Calculated properties

DFT-HSE06 gives the (010) surface of LiCaGaN2 (P21/c) (13.8 Å film) a theoretical band gap of 2.8 eV.

DFT-PBEsol predicts that a (110) slab of Pd8Sn (I4/mmm) (11.7 Å thick film) has a theoretical band gap of 0.0 eV.

HISS predicts that the (110) surface of Ta3MoN4 (P2/m) (5.0 Å film) has a theoretical band gap of 0.0 eV.

DFT-HSE06 gives a (010) slab of Rh2CuAl8 (C2/m) (13.6 Å thick film) a theoretical band gap of 0.0 eV.

DFT-HSE06 gives a (10-11) slab of V2WMo2 (R-3m) (3.6 Å thick film) a theoretical band gap of 0.0 eV.

DFT-PBEsol predicts that CoCu2Al4 (C2/m) has a theoretical band gap of 0.0 eV.

DFT (LDA) predicts that Ba3RuN3 (P63/m) has a theoretical band gap of 0.0 eV.

DD-PBE0 predicts that Ga4SeS3Te2 (Cm) has a theoretical band gap of 2.9 eV.